Compound; Theory; Remark; Result
melt-quenched amorphous Sn9Ge50Si11S30; r2SCAN+rVV10; "a learned potential made the glass; this method failed its lab check; its conductivities tend to be low"; "thermal conductivity (Allen-Feldman, 100 K) 0.223 W/mK; thermal conductivity (Allen-Feldman, 150 K) 0.249 W/mK; thermal conductivity (Allen-Feldman, 200 K) 0.261 W/mK; thermal conductivity (Allen-Feldman, 250 K) 0.267 W/mK; thermal conductivity (Allen-Feldman, 400 K) 0.274 W/mK; thermal conductivity (Allen-Feldman, 500 K) 0.276 W/mK"
melt-quenched amorphous As14Sb22Se64; r2SCAN+rVV10; "a learned potential made the glass; this method failed its lab check; its conductivities tend to be low"; "thermal conductivity (Allen-Feldman, 100 K) 0.142 W/mK; thermal conductivity (Allen-Feldman, 150 K) 0.150 W/mK; thermal conductivity (Allen-Feldman, 200 K) 0.153 W/mK; thermal conductivity (Allen-Feldman, 250 K) 0.155 W/mK; thermal conductivity (Allen-Feldman, 400 K) 0.157 W/mK; thermal conductivity (Allen-Feldman, 500 K) 0.157 W/mK"
melt-quenched amorphous 43.2Ta2O5·26.3Al2O3·30.5ZrO2; r2SCAN+rVV10; "a learned potential made the glass; this method failed its lab check; its conductivities tend to be low"; thermal conductivity (Allen-Feldman, 600 K) 0.915 W/mK
melt-quenched amorphous 85SiO2·15GeO2; r2SCAN+rVV10; "a learned potential made the glass; the cells have voids; this method failed its lab check; its conductivities tend to be low"; thermal conductivity (Allen-Feldman, 600 K) 1.01 W/mK
amorphous Sn53Zn22Si15In10 oxide; r2SCAN+rVV10; "a learned potential made the glass; this method failed its lab check; its conductivities tend to be low"; thermal conductivity (Allen-Feldman, 600 K) 0.839 W/mK
melt-quenched amorphous 60.1SnO2·23.1In2O3·16.8Ga2O3; r2SCAN+rVV10; "a learned potential made the glass; this method failed its lab check; its conductivities tend to be low"; "thermal conductivity (Allen-Feldman, 100 K) 0.444 W/mK; thermal conductivity (Allen-Feldman, 150 K) 0.593 W/mK; thermal conductivity (Allen-Feldman, 200 K) 0.697 W/mK; thermal conductivity (Allen-Feldman, 250 K) 0.769 W/mK; thermal conductivity (Allen-Feldman, 400 K) 0.882 W/mK; thermal conductivity (Allen-Feldman, 500 K) 0.916 W/mK"
melt-quenched amorphous 70.2HfO2·19La2O3·10.7SrO; r2SCAN+rVV10; "a learned potential made the glass; this method failed its lab check; its conductivities tend to be low"; thermal conductivity (Allen-Feldman, 600 K) 0.843 W/mK
melt-quenched amorphous Hf0.52Sr0.39Y0.09O1.406N0.106; r2SCAN+rVV10; "a learned potential made the glass; this method failed its lab check; its conductivities tend to be low"; "thermal conductivity (Allen-Feldman, 100 K) 0.386 W/mK; thermal conductivity (Allen-Feldman, 150 K) 0.505 W/mK; thermal conductivity (Allen-Feldman, 200 K) 0.589 W/mK; thermal conductivity (Allen-Feldman, 250 K) 0.648 W/mK; thermal conductivity (Allen-Feldman, 400 K) 0.736 W/mK; thermal conductivity (Allen-Feldman, 500 K) 0.763 W/mK"
melt-quenched amorphous Ge50Se50; r2SCAN+rVV10; "a learned potential made the glass; this method failed its lab check; its conductivities tend to be low"; thermal conductivity (Allen-Feldman, 600 K) 0.208 W/mK
melt-quenched amorphous Ag7Sb35Se58; r2SCAN+rVV10; "a learned potential made the glass; this method failed its lab check; its conductivities tend to be low"; thermal conductivity (Allen-Feldman, 600 K) 0.187 W/mK
melt-quenched amorphous Ge6Te44S50; r2SCAN+rVV10; "a learned potential made the glass; this method failed its lab check; its conductivities tend to be low"; "thermal conductivity (Allen-Feldman, 100 K) 0.128 W/mK; thermal conductivity (Allen-Feldman, 150 K) 0.135 W/mK; thermal conductivity (Allen-Feldman, 200 K) 0.137 W/mK; thermal conductivity (Allen-Feldman, 250 K) 0.139 W/mK; thermal conductivity (Allen-Feldman, 400 K) 0.140 W/mK; thermal conductivity (Allen-Feldman, 500 K) 0.141 W/mK"
melt-quenched amorphous 84HfO2·10.5La2O3·5.5SiO2; r2SCAN+rVV10; "a learned potential made the glass; this method failed its lab check; its conductivities tend to be low"; thermal conductivity (Allen-Feldman, 600 K) 0.935 W/mK
melt-quenched amorphous 75SiO2·19Al2O3·6CaO; r2SCAN+rVV10; "a learned potential made the glass; this method failed its lab check; its conductivities tend to be low"; "thermal conductivity (Allen-Feldman, 100 K) 0.441 W/mK; thermal conductivity (Allen-Feldman, 150 K) 0.619 W/mK; thermal conductivity (Allen-Feldman, 200 K) 0.743 W/mK; thermal conductivity (Allen-Feldman, 250 K) 0.834 W/mK; thermal conductivity (Allen-Feldman, 400 K) 0.994 W/mK; thermal conductivity (Allen-Feldman, 500 K) 1.05 W/mK"
melt-quenched amorphous 47.3ZnO·22.9Al2O3·19.8In2O3·9.9Ga2O3; r2SCAN+rVV10; "a learned potential made the glass; this method failed its lab check; its conductivities tend to be low"; "thermal conductivity (Allen-Feldman, 100 K) 0.423 W/mK; thermal conductivity (Allen-Feldman, 150 K) 0.569 W/mK; thermal conductivity (Allen-Feldman, 200 K) 0.673 W/mK; thermal conductivity (Allen-Feldman, 250 K) 0.745 W/mK; thermal conductivity (Allen-Feldman, 400 K) 0.861 W/mK; thermal conductivity (Allen-Feldman, 500 K) 0.897 W/mK"
amorphous Zr79Si21 oxide; r2SCAN+rVV10; "a learned potential made the glass; this method failed its lab check; its conductivities tend to be low"; thermal conductivity (Allen-Feldman, 600 K) 1.10 W/mK
amorphous In75Sn25 oxide; r2SCAN+rVV10; "a learned potential made the glass; this method failed its lab check; its conductivities tend to be low"; thermal conductivity (Allen-Feldman, 600 K) 0.882 W/mK
melt-quenched amorphous Ge13Sb5Se82; r2SCAN+rVV10; "a learned potential made the glass; this method failed its lab check; its conductivities tend to be low"; "thermal conductivity (Allen-Feldman, 100 K) 0.121 W/mK; thermal conductivity (Allen-Feldman, 150 K) 0.127 W/mK; thermal conductivity (Allen-Feldman, 200 K) 0.129 W/mK; thermal conductivity (Allen-Feldman, 250 K) 0.131 W/mK; thermal conductivity (Allen-Feldman, 400 K) 0.132 W/mK; thermal conductivity (Allen-Feldman, 500 K) 0.132 W/mK"
melt-quenched amorphous Ga17Ge28Se55; r2SCAN+rVV10; "a learned potential made the glass; this method failed its lab check; its conductivities tend to be low"; thermal conductivity (Allen-Feldman, 600 K) 0.220 W/mK
melt-quenched amorphous 57ZnO·43SnO2; r2SCAN+rVV10; "a learned potential made the glass; this method failed its lab check; its conductivities tend to be low"; "thermal conductivity (Allen-Feldman, 100 K) 0.461 W/mK; thermal conductivity (Allen-Feldman, 150 K) 0.605 W/mK; thermal conductivity (Allen-Feldman, 200 K) 0.702 W/mK; thermal conductivity (Allen-Feldman, 250 K) 0.770 W/mK; thermal conductivity (Allen-Feldman, 400 K) 0.873 W/mK; thermal conductivity (Allen-Feldman, 500 K) 0.903 W/mK"
amorphous Si54Zr25Al21 oxynitride with 51% N; r2SCAN+rVV10; "a learned potential made the glass; this method failed its lab check; its conductivities tend to be low"; "thermal conductivity (Allen-Feldman, 100 K) 0.422 W/mK; thermal conductivity (Allen-Feldman, 150 K) 0.630 W/mK; thermal conductivity (Allen-Feldman, 200 K) 0.786 W/mK; thermal conductivity (Allen-Feldman, 250 K) 0.902 W/mK; thermal conductivity (Allen-Feldman, 400 K) 1.11 W/mK; thermal conductivity (Allen-Feldman, 500 K) 1.18 W/mK"
melt-quenched amorphous 67.7SiO2·26.5TiO2·5.8Al2O3; r2SCAN+rVV10; "a learned potential made the glass; this method failed its lab check; its conductivities tend to be low"; thermal conductivity (Allen-Feldman, 600 K) 1.06 W/mK
amorphous As19Ge6Se75; r2SCAN+rVV10; "a learned potential made the glass; this method failed its lab check; its conductivities tend to be low"; "thermal conductivity (Allen-Feldman, 100 K) 0.130 W/mK; thermal conductivity (Allen-Feldman, 150 K) 0.138 W/mK; thermal conductivity (Allen-Feldman, 200 K) 0.141 W/mK; thermal conductivity (Allen-Feldman, 250 K) 0.142 W/mK; thermal conductivity (Allen-Feldman, 400 K) 0.144 W/mK; thermal conductivity (Allen-Feldman, 500 K) 0.145 W/mK"
melt-quenched amorphous Hf0.76Y0.18La0.06O1.276N0.403; r2SCAN+rVV10; "a learned potential made the glass; this method failed its lab check; its conductivities tend to be low"; "thermal conductivity (Allen-Feldman, 100 K) 0.413 W/mK; thermal conductivity (Allen-Feldman, 150 K) 0.555 W/mK; thermal conductivity (Allen-Feldman, 200 K) 0.661 W/mK; thermal conductivity (Allen-Feldman, 250 K) 0.737 W/mK; thermal conductivity (Allen-Feldman, 400 K) 0.858 W/mK; thermal conductivity (Allen-Feldman, 500 K) 0.895 W/mK"
melt-quenched amorphous 80ZnO·20GeO2; r2SCAN+rVV10; "a learned potential made the glass; this method failed its lab check; its conductivities tend to be low"; thermal conductivity (Allen-Feldman, 600 K) 0.770 W/mK
amorphous Hf53Mg47 oxide; r2SCAN+rVV10; "a learned potential made the glass; this method failed its lab check; its conductivities tend to be low"; "thermal conductivity (Allen-Feldman, 100 K) 0.398 W/mK; thermal conductivity (Allen-Feldman, 150 K) 0.579 W/mK; thermal conductivity (Allen-Feldman, 200 K) 0.716 W/mK; thermal conductivity (Allen-Feldman, 250 K) 0.814 W/mK; thermal conductivity (Allen-Feldman, 400 K) 0.968 W/mK; thermal conductivity (Allen-Feldman, 500 K) 1.01 W/mK"
melt-quenched amorphous 90.1ZrO2·9.9Sc2O3; r2SCAN+rVV10; "a learned potential made the glass; this method failed its lab check; its conductivities tend to be low"; thermal conductivity (Allen-Feldman, 600 K) 1.27 W/mK
melt-quenched amorphous Ge6As39Te55; r2SCAN+rVV10; "a learned potential made the glass; this method failed its lab check; its conductivities tend to be low"; thermal conductivity (Allen-Feldman, 600 K) 0.131 W/mK
melt-quenched amorphous 32.9La2O3·57.1HfO2·10Sc2O3; r2SCAN+rVV10; "a learned potential made the glass; this method failed its lab check; its conductivities tend to be low"; "thermal conductivity (Allen-Feldman, 100 K) 0.410 W/mK; thermal conductivity (Allen-Feldman, 150 K) 0.554 W/mK; thermal conductivity (Allen-Feldman, 200 K) 0.655 W/mK; thermal conductivity (Allen-Feldman, 250 K) 0.725 W/mK; thermal conductivity (Allen-Feldman, 400 K) 0.829 W/mK; thermal conductivity (Allen-Feldman, 500 K) 0.859 W/mK"
melt-quenched amorphous Si33.33O66.67; r2SCAN+rVV10; "a learned potential made the glass; this method failed its lab check; its conductivities tend to be low"; thermal conductivity (Allen-Feldman, 600 K) 1.21 W/mK
melt-quenched amorphous 41.8Al2O3·58.2HfO2; r2SCAN+rVV10; "a learned potential made the glass; this method failed its lab check; its conductivities tend to be low"; thermal conductivity (Allen-Feldman, 600 K) 1.20 W/mK
melt-quenched amorphous Ag18Ge27Te30Se25; r2SCAN+rVV10; "a learned potential made the glass; this method failed its lab check; its conductivities tend to be low"; "thermal conductivity (Allen-Feldman, 100 K) 0.158 W/mK; thermal conductivity (Allen-Feldman, 150 K) 0.166 W/mK; thermal conductivity (Allen-Feldman, 200 K) 0.169 W/mK; thermal conductivity (Allen-Feldman, 250 K) 0.170 W/mK; thermal conductivity (Allen-Feldman, 400 K) 0.172 W/mK; thermal conductivity (Allen-Feldman, 500 K) 0.172 W/mK"
melt-quenched amorphous 29.9Ta2O5·40.3TiO2·29.9PbO; r2SCAN+rVV10; "a learned potential made the glass; this method failed its lab check; its conductivities tend to be low"; "thermal conductivity (Allen-Feldman, 100 K) 0.315 W/mK; thermal conductivity (Allen-Feldman, 150 K) 0.431 W/mK; thermal conductivity (Allen-Feldman, 200 K) 0.516 W/mK; thermal conductivity (Allen-Feldman, 250 K) 0.578 W/mK; thermal conductivity (Allen-Feldman, 400 K) 0.682 W/mK; thermal conductivity (Allen-Feldman, 500 K) 0.716 W/mK"